r2SCAN run on magnesium zinc fluoride MgZn2F6 (space group P-31m) finished: high-frequency edge of the phonon DOS = 534 cm⁻¹, highest zone-centre LO frequency = 534 cm⁻¹, DOS-weighted average phonon frequency ωav = 278 cm⁻¹, Debye temperature from the mean phonon frequency = 533 K, width of the widest forbidden frequency range between phonon bands = 0 cm⁻¹, energy of zero-point lattice vibrations = 51.7 meV atom⁻¹
r2SCAN run on ZnGeF6 (space group P-31c), T = 300 K finished: median mean free path of heat carriers = 22 nm, κ-weighted median phonon speed = 2.5 km s⁻¹, median phonon scattering time for heat-carrying modes = 7.3 ps
r2SCAN run on Ba6Ca2RuIr3O18 (space group Cm) (remark: may be too low, without LO-TO splitting) finished: high-frequency edge of the phonon DOS = 786 cm⁻¹
r2SCAN run on Gd3CuSnS7 (space group P63), at 300 K finished: κL = 1.1 W/mK, kL (no isotope scattering) = 1.1 W/mK, phonon thermal conductivity κph in grains of size 100 nm = 0.88 W/mK, lattice thermal diffusivity = 0.65 mm²/s, volumetric heat capacity at constant volume = 1.75 MJ/(m³ K), heat-capacity-weighted anharmonic phonon linewidth as a percentage of frequency = 2.2
r2SCAN run on Cs2LiAl3F12 (space group R-3m), at 300 K finished: κL = 1.9 W/mK, kL (no isotope scattering) = 1.9 W/mK, phonon thermal conductivity κph in grains of size 100 nm = 1.8 W/mK, lattice thermal diffusivity = 0.79 mm²/s, volumetric heat capacity at constant volume = 2.42 MJ/(m³ K), heat-capacity-weighted anharmonic phonon linewidth as a percentage of frequency = 3.7
r2SCAN+SOC run on ordered Cd0.5Zn0.5SiAs2 (space group I-4), conduction electrons finished: S at carrier concentration 1e+18 cm⁻³ and T = 600 K = -410 μV/K, S at carrier concentration 1e+19 cm⁻³ and T = 600 K = -252 μV/K, S at carrier concentration 1e+20 cm⁻³ and T = 600 K = -160 μV/K, S at carrier concentration 1e+21 cm⁻³ and T = 600 K = -87 μV/K
r2SCAN run on scandium indium sulfide Sc2InS (space group R-3m) finished: resistivity ρa at room temperature = 26 μΩ-cm, c-axis resistivity at room temperature = 39 μΩ-cm
r2SCAN+SOC run on BaSiN2 (space group Cmce), hole transport finished: S at carrier concentration 1e+18 cm⁻³ and T = 300 K = 533 μV/K, S at carrier concentration 1e+19 cm⁻³ and T = 300 K = 338 μV/K, S at carrier concentration 1e+20 cm⁻³ and T = 300 K = 171 μV/K, S at carrier concentration 1e+21 cm⁻³ and T = 300 K = 84 μV/K